Q: What does MACE-MPA-0 (machine-learned potential) give for AlHf4N4 (space group I4/m) (at 8 GPa) (remark: without LO-TO splitting)?
A: The highest Γ-point phonon frequency is 491 1/cm.